At the DFT-r2SCAN level, an O atom (bonded to 1 In, 1 Ga and 2 Zn; 2.61 Å from the defect) at an O vacancy holding one H (charge -1; as H on metal; the missing O was bonded to 2 In and 1 Ga; nearest metals In at 1.9 Å, Ga at 1.9 Å, In at 2.1 Å, Zn at 3.9 Å and Zn at 3.9 Å) in amorphous InGaZnO4 with a low mass density of 5.53 g cm⁻³ (remark: not checked against measurements; a learned potential made the glass; metals trap two of the electrons, and in HSE06 such forms are almost never as stable as charge +1; without the cell's charged background, about 0.2 eV higher per unit of positive charge; with the core hole its sign may differ) shows an O 1s binding energy shift without final-state effects, relative to the O average in the defect-free film of -0.09 eV and an O 1s binding energy shift without final-state effects, relative to the same atom in the absence of the defect of -0.41 eV.